| Crystal | Symmetry | Theory | Result |
|---|---|---|---|
| Zr2O | P42/mnm | r²SCAN | nearest neighbours (Zr–O) 2.21 Å |
| Pd5Pt6Al | Cmmm | r²SCAN | nearest neighbours (Pd–Pt) 2.70 Å; nearest neighbours (Pt–Al) 2.71 Å; nearest neighbours (Pd–Pd) 2.75 Å |
| Heusler LuPd2In | Fm-3m | r²SCAN | nearest neighbours (Lu–Pd) 2.89 Å; nearest neighbours (Pd–In) 2.89 Å |
| Pd2Ag4Au5 | C2/m | r²SCAN | nearest neighbours (Ag–Au) 2.78 Å; nearest neighbours (Pd–Au) 2.80 Å; nearest neighbours (Au–Au) 2.83 Å |
| KMnBr4 | P-1 | r²SCAN+U+rVV10 | nearest neighbours (Mn–Br) 2.46 Å; nearest neighbours (K–Br) 3.22 Å |
| Ti6In2N | I4/mmm | r²SCAN | nearest neighbours (Ti–N) 2.12 Å; nearest neighbours (Ti–In) 2.91 Å |
| KBrO3 | R3m | r²SCAN | nearest neighbours (Br–O) 1.66 Å; nearest neighbours (K–O) 2.88 Å |
| NiRh5Al4 | P4/mmm | r²SCAN | nearest neighbours (Rh–Al) 2.53 Å; nearest neighbours (Ni–Rh) 2.56 Å |
| BaAgGe2 | Cmcm | r²SCAN | nearest neighbours (Ge–Ge) 2.58 Å; nearest neighbours (Ag–Ge) 2.64 Å; nearest neighbours (Ba–Ge) 3.47 Å |
| Ba2CuAu3Sb4 | P-4m2 | r²SCAN+rVV10 | nearest neighbours (Au–Sb) 2.71 Å; nearest neighbours (Cu–Sb) 2.76 Å; nearest neighbours (Ba–Cu) 3.58 Å |
| C12H12AuClF6N3P | P-1 | r²SCAN+rVV10 | nearest neighbours (H–C) 1.08 Å; nearest neighbours (N–C) 1.34 Å; nearest neighbours (P–F) 1.61 Å; nearest neighbours (N–Au) 1.98 Å; nearest neighbours (Au–Cl) 2.35 Å |
| Bi(HSO4)3 | P63 | r²SCAN | nearest neighbours (H–O) 0.99 Å; nearest neighbours (S–O) 1.45 Å; nearest neighbours (Bi–O) 2.30 Å |
| ZrRhZn | Cmcm | r²SCAN | nearest neighbours (Zn–Zn) 2.61 Å; nearest neighbours (Rh–Zn) 2.64 Å; nearest neighbours (Zr–Rh) 2.74 Å |
| Cr2As3 | C2/m | r²SCAN | nearest neighbours (Cr–As) 2.44 Å; nearest neighbours (As–As) 2.45 Å |
| Sb3Te2 | R-3m | r²SCAN+rVV10 | nearest neighbours (Sb–Sb) 2.91 Å; nearest neighbours (Sb–Te) 3.06 Å |
| LaAcCuS4 | P21/m | r²SCAN | nearest neighbours (Cu–S) 2.25 Å; nearest neighbours (La–S) 2.87 Å; nearest neighbours (Ac–S) 2.98 Å |
| BaSrMgAsP | Cmc21 | r²SCAN+rVV10 | nearest neighbours (Mg–As) 2.67 Å; nearest neighbours (Mg–P) 2.71 Å; nearest neighbours (Sr–As) 3.05 Å; nearest neighbours (Ba–As) 3.26 Å |
| Y3Ag2Al3 | Cmcm | r²SCAN | nearest neighbours (Ag–Al) 2.62 Å; nearest neighbours (Y–Al) 3.14 Å |
| LaYPt4Sn2 | P-6m2 | r²SCAN | nearest neighbours (Pt–Sn) 2.75 Å; nearest neighbours (Y–Pt) 3.01 Å; nearest neighbours (La–Pt) 3.11 Å |
| KBa2CoO4 | I4/mmm | r²SCAN+U | nearest neighbours (Co–O) 1.85 Å; nearest neighbours (K–O) 2.53 Å; nearest neighbours (Ba–O) 2.84 Å |
| Pd8Sn2Te | I4/mmm | r²SCAN | nearest neighbours (Pd–Te) 2.69 Å; nearest neighbours (Pd–Sn) 2.78 Å; nearest neighbours (Pd–Pd) 2.80 Å |
| Sr2GaSi3 | Pmm2 | r²SCAN | nearest neighbours (Si–Si) 2.36 Å; nearest neighbours (Ga–Si) 2.41 Å; nearest neighbours (Sr–Si) 3.27 Å |
| Rb3Cu2PdF9 | P-3m1 | r²SCAN | nearest neighbours (Cu–F) 2.03 Å; nearest neighbours (Pd–F) 2.15 Å; nearest neighbours (Rb–F) 2.91 Å |
| Ti4CoCu | P4/mmm | r²SCAN | nearest neighbours (Ti–Co) 2.58 Å; nearest neighbours (Ti–Cu) 2.70 Å |
| CsAgPuSeS2 | P21/m | r²SCAN+rVV10 | nearest neighbours (Ag–S) 2.53 Å; nearest neighbours (Ag–Se) 2.70 Å; nearest neighbours (Pu–S) 2.71 Å; nearest neighbours (Cs–S) 3.51 Å |
| YFe2Al10 | Cmcm | r²SCAN | nearest neighbours (Fe–Al) 2.50 Å; nearest neighbours (Al–Al) 2.55 Å; nearest neighbours (Y–Al) 3.09 Å |
| C16H14O6 | P-1 | r²SCAN+rVV10 | nearest neighbours (H–O) 1.01 Å; nearest neighbours (C–H) 1.08 Å; nearest neighbours (C–O) 1.23 Å; nearest neighbours (C–C) 1.36 Å |
| VSbS3 | Pnma | r²SCAN+rVV10 | nearest neighbours (V–S) 2.29 Å; nearest neighbours (Sb–S) 2.51 Å |
| Ni14CuZn | Amm2 | r²SCAN | nearest neighbours (Ni–Ni) 2.45 Å; nearest neighbours (Cu–Zn) 2.47 Å; nearest neighbours (Ni–Zn) 2.47 Å |
| ZrNiAl2 | Pnma | r²SCAN | nearest neighbours (Ni–Al) 2.40 Å; nearest neighbours (Zr–Ni) 2.64 Å |
| Rb2VI2Cl4 | I4/mmm | r²SCAN+U+rVV10 | nearest neighbours (V–Cl) 2.30 Å; nearest neighbours (V–I) 2.75 Å; nearest neighbours (Rb–Cl) 3.67 Å |
| Mn2PtSb6 | P-31m | r²SCAN | nearest neighbours (Mn–Sb) 2.67 Å; nearest neighbours (Pt–Sb) 2.72 Å |